{"compound": "α-alumina", "space_group": "No. 167", "system": "F_{O}–Cl_{O} center, charge +1, spin 1/2, about C1 symmetry, nucleus: Al with 4 O at 1.77 to 2.01 Å and 1 Cl at 2.18 Å, 2.56 Å from the atom with the most spin", "method": "DD-PBE0 on HSE06 geometries", "remark": "this charge is never the stable one; the isotropic part lacks core polarization", "a_iso(²⁷Al) [MHz]": 495, "²⁷Al anisotropic hyperfine constant b (A∥ = a + 2b) [MHz]": 25.6}
{"compound": "4H-silicon carbide", "system": "defect pair of vanadium at the silicon position and chlorine at the carbon position, in its lowest form at each charge", "method": "DD-r2SCAN", "remark": "not checked against measurements", "(3+/2+) charge transition level above the VBM [eV]": 0.76, "pressure coefficient of ε(+3/+2) − EV [meV/GPa]": 7, "d(EC − ET)/dp, +3/+2 level [meV/GPa]": -4}
{"compound": "Si on Hf's site near the interface of monoclinic HfO2(001) on amorphous SiO2", "system": "3.9 Å into the monoclinic HfO2 from interface 1, at a site bonded to 7 O", "method": "r2SCAN meta-GGA", "remark": "one site in one model; includes a wider rearrangement of the stack; involves a charge at which the stack's own anions bond to each other; the same calculation in HSE06 missed its lab check", "effective correlation energy U for defect charge q = +1 [eV]": 0.00}
{"compound": "tetragonal GaAlSb₂", "space_group": "No. 115", "system": "point defect Asᵢ, an ordered alloy", "method": "G₀W₀@r2SCAN + r2SCAN+rVV10 relaxation energies", "remark": "a lower state may be missing; spin-orbit coupling matters here, and is left out; a charge may not be stable; not converged with the cell's size; not checked against measurements", "(+/0) charge transition level above the VBM [eV]": 0.55, "acceptor ionization energy (0/-) [eV]": 0.56}
{"compound": "reaction of gaseous ScI₃ with 5/2 SiH₃Cl(g) to give solid ScSi, 3/2 SiI₂(g), 5/2 H₂(g) and 5/2 HCl(g)", "method": "ωB97M-V with measured sublimation enthalpies and rev-vdW-DF2's formation energy of the solid", "remark": "this method missed its lab check", "reaction enthalpy at 298 K [eV]": 3.91}
{"compound": "bare, unpassivated (1̄11) surface of the monoclinic polymorph of HfO₂", "system": "C atom (bonded to 3 H and C) of intact adsorbed Pt(MeCp)Me3, coverage 0.76 per nm²", "method": "r2SCAN on r2SCAN+rVV10 geometries", "Bader charge on C in the ground state [e]": 0.04, "Bader charge on core-ionised C, counting the hole's positive charge [e]": -1.14, "Bader electrons gained by the adsorbate upon core-hole creation (overestimates the charge transfer)": 0.08}
{"compound": "amorphous In-Ga-Zn-O (In:Ga:Zn = 2:1:3)", "system": "In atom (with a share of the trapped electrons; neighbours O at 2.13, 2.19, 2.23 and 2.29 Å; nearest metal In at 3.00 Å; 3.57 Å from the defect) at interstitial H (charge -1; as a hydroxyl; nearest metals Zn at 2.3 Å, Zn at 2.4 Å, Ga at 2.7 Å, Zn at 2.9 Å and Ga at 3.0 Å)", "method": "r2SCAN meta-GGA", "remark": "a learned potential made the glass; it may ionize in a larger cell; metals trap two of the electrons, and in HSE06 such forms are almost never as stable as charge +1", "s-electron gain inside the atomic sphere vs. the same atom with no defect": 0.09}
{"compound": "α-quartz germanium dioxide", "system": "F_{O}–Al_{Ge} center, charge +1, spin 1/2, about C1 symmetry, nucleus: F with 1 Al at 1.77 Å and 1 Ge at 1.88 Å, part of the defect, 2.87 Å from the atom with the most spin", "method": "HSE06 hybrid DFT", "remark": "HSE06, which gave the structure, may spread the hole too far; in a test radical the isotropic part was over 25% off the all-electron value", "smallest-magnitude ¹⁹F HFC tensor principal component [MHz]": -6.09, "principal value of A(¹⁹F) with the second-largest magnitude [MHz]": -8.74, "¹⁹F hyperfine A-tensor eigenvalue with the largest absolute value [MHz]": -10.8, "core spin-polarization component of the ¹⁹F isotropic HFCC [MHz]": 0.45}
{"compound": "reaction Ni(CH2CHCH2)(Cp)* → Ni(CH2CHCH2)* + (Cp)* on Si-terminated NiSi2(111) precovered with 5.2 CH2CHCH2 per nm²", "system": "1.15 nm² cell", "method": "rev-vdW-DF2", "remark": "this method missed its lab check on clean surfaces' barriers; counts from the reactant's rearranged layer; the top may be too high, as its layer is in a higher form than the reactant's; the search may have missed a lower arrangement of the layer; a lower path may have been missed; only an estimate, as no saddle converged", "transition-state energy relative to the gas-phase reactant [eV]": 3.69}
{"compound": "monoclinic zirconia", "system": "Ge_{Zr}–Ge_{Zr} center, charge +1, spin 1/2, about Ci symmetry, nucleus: Zr with 7 O at 2.04 to 2.29 Å, 4.81 Å from the atom with the most spin, mean of 2 alike", "method": "r2SCAN on HSE06 geometries", "e²qQ/h (⁹¹Zr) [MHz]": 32.6, "spin density integrated over the atom's Voronoi cell [electrons]": 0.000}
{"compound": "wurtzite gallium nitride", "system": "V_{Ga}–Mn_{Ga} center, charge 0, spin 5/2, about Cs symmetry, nucleus: N with 1 Mn at 1.72 Å and 2 Ga at 1.95 Å, 1.72 Å from the atom with the most spin", "method": "r2SCAN on HSE06 geometries", "remark": "may be spin-contaminated", "¹⁴N quadrupole coupling constant e²qQ/h [MHz]": -0.84, "spin density integrated over the atom's Voronoi cell [electrons]": -0.193}
{"compound": "orthorhombic MgZnO₂", "space_group": "No. 26", "system": "point defect Br_{O}, an ordered alloy, on the 2a site with 2 Mg + 2 Zn neighbours at a mean 1.98 Å, in the growth that favours it most, with chemical potentials relative to the elements of -1.57 eV for Br and -3.28 eV for O", "method": "r2SCAN with HSE06 band edges + a hydrogenic model with r2SCAN's band mass", "remark": "the host itself is unstable; the chemical potentials are unsure; not converged with the cell's size; not checked against measurements", "formation energy in the 0 charge state with the Fermi level at the valence band maximum [eV]": 2.33}
{"compound": "amorphous ternary oxide containing indium and zinc in a mole ratio of 2 to 1", "system": "O atom (bonded to 2 In and 1 Zn; to 3 In and 1 Zn without the defect; 3.12 Å from the defect) at interstitial H (charge +1; as a hydroxyl; nearest metals In at 2.5 Å, In at 2.6 Å, Zn at 2.7 Å, In at 2.8 Å and Zn at 2.9 Å)", "method": "HSE06 on r2SCAN geometries", "remark": "such values missed their lab check; a learned potential made the glass", "¹⁷O C_Q [MHz]": 2.94}
{"compound": "gaseous LaCl2(NEt2)", "system": "name: dichloro(diethylamido)lanthanum", "method": "ωB97M-V//ωB97X-D3(BJ)", "N 2p AO contribution to the ionized MO (vertical ionization) [%]": 67, "H 1s AO contribution to the ionized MO (vertical ionization) [%]": 13, "La 5d AO contribution to the ionized MO (vertical ionization) [%]": 9, "C 2p AO contribution to the ionized MO (vertical ionization) [%]": 6, "r_rms of the orbital vacated on vertical ionisation [Å]": 1.6}
{"compound": "amorphous ternary oxide containing gallium and zinc in a mole ratio of 1 to 2", "system": "Ga atom (bonded to 5 O; to 4 O without the defect; 2.52 Å from the defect) at interstitial H (charge -1; as a hydroxyl; nearest metals Ga at 2.3 Å, Ga at 2.5 Å, Ga at 2.5 Å, Zn at 3.0 Å and Zn at 3.5 Å)", "method": "LAK on r2SCAN geometries", "remark": "such values missed their lab check; a learned potential made the glass; metals trap two of the electrons, and in HSE06 such forms are almost never as stable as charge +1", "⁷¹Ga NMR quadrupolar coupling parameter C_Q [MHz]": 20.4}
{"compound": "Ti migration along the hcp Ru (202̄1)[12̄10] symmetric tilt GB", "method": "DFT (PBEsol)", "remark": "the same calculation in r2SCAN missed its lab check", "migration energy of the substitutional titanium–ruthenium vacancy complex along [12̄10] [eV]": 1.87, "migration energy of the substitutional titanium–ruthenium vacancy complex along [101̄4̄] [eV]": 3.38}